First-principles data

## SrAg9Zn3 (space group C2/m)
r2SCAN meta-GGA results
energy of formation: -0.12 eV/atom

## CaAu2Ga2 (space group I4/mmm)
r2SCAN meta-GGA results
energy of formation: -0.57 eV/atom

## Zr2NiSb (space group P21/m)
r2SCAN meta-GGA results
energy of formation: -0.66 eV/atom

## Fe2Pt2Cu3 (space group C2/m)
r2SCAN meta-GGA results
energy of formation: -0.15 eV/atom

## RbAu2F7 (space group C2/c)
r2SCAN meta-GGA results
energy of formation: -1.63 eV/atom

## NaCa2MnBr8 (space group P2/m)
r2SCAN+U+rVV10 results
energy of formation: -1.69 eV/atom

## La4N2Te3 (space group C2/c)
r2SCAN+rVV10 results
energy of formation: -1.90 eV/atom

## Rb2LaF6 (space group P-62m)
r2SCAN meta-GGA results
energy of formation: -3.28 eV/atom